AgH₄MoNS₄ [I-4], holes in the valence band | HSE06 with spin–orbit coupling | peak τ-scaled power factor σS²/τ at 300 K 24 ×10¹⁰ W/(m K² s) | peak τ-scaled power factor σS²/τ at 600 K 40 ×10¹⁰ W/(m K² s) | peak τ-scaled power factor σS²/τ at 900 K 54 ×10¹⁰ W/(m K² s)